Within r2SCAN+rVV10, the reaction [C6H5N]H* + AlHMe2 → [C6H5N]AlHMe* + CH4 (AlHMe2 = hydridodimethylaluminium) at a full inhibitor layer of aniline (bound by aniline → C6H6N* + ½ H2; 4.5 per nm²) on bare TiN(100) (1.78 nm² cell) (remark: not checked against measurements) is found to have a reaction energy from the separated reactants to the adsorbed products of -1.27 eV and an energy of the separated products relative to the separated reactants of -1.37 eV.

Within r2SCAN+rVV10, the reaction RuCp2 → Ru(C5H5)* + C5H5* (RuCp2 = bis(cyclopentadienyl)ruthenium) on bare TiC(100) slab (surface cell area 1.21 nm²) (remark: not checked against measurements; the path was followed in a higher electronic state) is found to have an energy of the adsorbed products relative to the separated reactants, with surface annealing of -0.54 eV.